First-principles data

sapphire (aluminum(III) oxide), Al-site Sb, charge -3, spin 1/2, about C1 symmetry, nucleus: Sb with 3 O at 2.12 to 2.34 Å, part of the defect and with the most spin; HSE (remark: this charge is never the stable one; the isotropic part lacks core polarization); principal ¹²¹Sb hyperfine value (smallest in size) 511 MHz; principal ¹²¹Sb hyperfine value (middle in size) -855 MHz; principal ¹²¹Sb hyperfine value (largest in size) -864 MHz